Simulation summary

With HSE06, we obtain for the (11-20) surface of Ba2SnTe3 [P-3m1] (9.5 Å film) a calculated direct gap Eg,dir of 2.054 eV.